Calculated properties

Ga2SeS4 [I4/m]; rev-vdW-DF2 (remark: doubtful: it includes the strain energy of another functional's geometry); mixing energy relative to Ga2Se5 and Ga2S5 in the I4/m structure: -72.62 meV/atom